Computed values

Within PBEsol+DMFT, MgNi2P2 (space group Fmmm, orthorhombic) is found to have a largest lasting moment of a d shell in the paramagnet of 0.044 μB, a largest instantaneous moment of a d shell of 0.952 μB and a mass enhancement of the quasiparticles of 1.166.

NbRuMo4 (space group Cmmm, orthorhombic) was studied in r²SCAN, where its volume equals 15.7 Å³/atom.